Compound; Space group; Case; Theory; Remark; Result
tetragonal Co9Fe2Mn; P4/mmm, no. 123; -; DFT (PBE); -; "N(E) within ~0.4 eV of EF 1.295 states/eV per atom; spin polarization near the Fermi level -34.75 %; maximum atom-resolved spin moment 2.588 Bohr magnetons"
Ni4GeSi3; P21/m; on the lattice of Pt4GeSi3; TPSS; -; N(E) within ~0.4 eV of EF 0.400 states/eV per atom
hexagonal ZnMg; P6_3/mmc, no. 194; biaxially strained by -1% in the (0001) plane; DFT-LDA; -; N(E) within ~0.4 eV of EF 0.313 states/eV per atom
orthorhombic Ti2GeSi3; C222, no. 21; -; DFT (PBE); -; N(E) within ~0.4 eV of EF 0.366 states/eV per atom
Hf2CN; Cm; -; revTPSS; -; N(E) within ~0.4 eV of EF 0.219 states/eV per atom
orthorhombic Fe2AsSb; Amm2, no. 38; -; DFT (PBEsol); -; "N(E) within ~0.4 eV of EF 0.960 states/eV per atom; spin polarization near the Fermi level -38.30 %; maximum atom-resolved spin moment 1.163 Bohr magnetons"
hexagonal LaIBr; P6_3mc, no. 186; -; optB88-vdW; doubtful; N(E) within ~0.4 eV of EF 0.851 states/eV per atom
trigonal Ge3Ta5C5Sn3; P3m1, no. 156; external pressure of 4 GPa; DFT-LDA; -; N(E) within ~0.4 eV of EF 0.535 states/eV per atom
trigonal Ge3C2S2; P3, no. 143; biaxially strained by +2% in the (0001) plane; AM05; -; N(E) within ~0.4 eV of EF 0.172 states/eV per atom
Th5Sb3; P63/mcm; at 8 GPa; WC; -; N(E) within ~0.4 eV of EF 1.071 states/eV per atom
hexagonal NbTaN2; P-6, no. 174; -; LDA (VWN); -; N(E) within ~0.4 eV of EF 0.128 states/eV per atom
W4Mo2Ir3Ag3; Pm; -; optB88-vdW; -; N(E) within ~0.4 eV of EF 0.670 states/eV per atom
orthorhombic VTaTi2O8; Cmm2, no. 35; -; r2SCAN meta-GGA; -; "N(E) within ~0.4 eV of EF 0.291 states/eV per atom; spin polarization near the Fermi level 91.23 %; maximum atom-resolved spin moment 1.652 Bohr magnetons"
TaNb2TiCo8; P3m1; -; DFT (PBEsol); -; "N(E) within ~0.4 eV of EF 1.437 states/eV per atom; spin polarization near the Fermi level -6.71 %; maximum atom-resolved spin moment 0.557 Bohr magnetons"
HfZrTi2Se8; Pmm2; +2% biaxial strain in the (001) plane; GFN1-xTB (tight binding); doubtful: the average over energy may be far from the value at the Fermi level itself, and can even change the other way; N(E) within ~0.4 eV of EF 0.961 states/eV per atom
Ta2Mo2S7Se; P3m1; -; PBE+D3(BJ); doubtful; N(E) within ~0.4 eV of EF 0.338 states/eV per atom